First-principles data

compound, symmetry, method, computed minimum direct band gap [eV], lab value
InAlN2, "P3m1, trigonal", SCAN, 1.318, "Al0.5In0.5N (alloy, wurtzite, P63mc): optical gap = 2.56 eV (film, sputtered on sapphire, degenerate n-type 10^20-10^21 cm-3, Burstein-Moss shifted)"